We ran HSE on tetragonal barium plumbate (+2% equibiaxial strain in (100), other strain components zero) and found that its theoretical smallest direct gap is 0.309 eV. We ran GW (G₀W₀@r2SCAN) on YSc2InN4 (P4mm) and found that its theoretical smallest direct gap is 1.392 eV.